DFT results

When a free-standing [110] NW (diameter 0.84 nm) of Ta2Si (#140) (30 atoms per unit cell, composition Ta20Si10, T = 300 K, transport along the wire axis) is calculated with PBEsol on rescaled r²SCAN geometries (remark: not checked against measurements; partly reconstructed from the ideal cut), the ballistic conductance Gb with EF shifted by -0.2 eV is 1.87 G₀, the ballistic conductance Gb with EF shifted by -0.1 eV is 2.00 G₀, the ballistic conductance Gb with EF shifted by +0.1 eV is 2.52 G₀ and the ballistic conductance Gb with EF shifted by +0.2 eV is 1.90 G₀. We ran PBEsol on rescaled r²SCAN geometries on a free-standing [10-10] NW (diameter 0.62 nm) of Ta2N (#164) (12 atoms per unit cell, composition Ta8N4, T = 300 K, transport along the wire axis) (remark: not checked against measurements; another spin state competes) and found that its ballistic conductance is 3.99 G₀, its area-specific ballistic conductance G_bal/A is 1.04 ×10¹⁵ S/m², its per-area ballistic conductance ratio (G/A)/(G/A)_bulk is 1.49, its σ/σ_bulk in the constant relaxation time approximation with τ = τ_bulk is 0.575 and its ratio of majority-spin to total ballistic conductance is 56 %. When a free-standing [100] NW (diameter 0.64 nm) of PdSi (#62) (12 atoms per unit cell, composition Pd6Si6, T = 300 K, transport along the wire axis) is calculated with PBEsol + non-self-consistent spin-orbit coupling on rescaled r²SCAN geometries (remark: not checked against measurements; very sensitive to the Fermi level), the ballistic conductance Gb with EF shifted by -0.2 eV is 1.87 G₀, the ballistic conductance Gb with EF shifted by -0.1 eV is 1.90 G₀, the ballistic conductance Gb with EF shifted by +0.1 eV is 1.02 G₀ and the ballistic conductance Gb with EF shifted by +0.2 eV is 1.00 G₀. When a free-standing [2-1-10] NW (diameter 0.61 nm) of Ti (#194) (5 atoms per unit cell, T = 300 K, transport along the wire axis) is calculated with r²SCAN (remark: not checked against measurements; partly reconstructed from the ideal cut; magnetic here, unlike the bulk, perhaps spuriously; a lower magnetic state may have been missed), the ballistic conductance Gb with EF shifted by -0.2 eV is 3.19 G₀, the ballistic conductance Gb with EF shifted by -0.1 eV is 3.03 G₀, the ballistic conductance Gb with EF shifted by +0.1 eV is 2.90 G₀ and the ballistic conductance Gb with EF shifted by +0.2 eV is 3.36 G₀. When a free-standing 0.56 nm diameter [10-10] nanowire of Al3Ir (P63/mmc) (12 atoms per repeat, as Al9Ir3, 300 K, current along the wire) is calculated with r²SCAN (remark: not checked against measurements; partly reconstructed from the ideal cut), the ballistic conductance Gb with EF shifted by -0.2 eV is 0.997 G₀, the ballistic conductance Gb with EF shifted by -0.1 eV is 0.860 G₀, the ballistic conductance Gb with EF shifted by +0.1 eV is 0.692 G₀ and the ballistic conductance Gb with EF shifted by +0.2 eV is 0.453 G₀.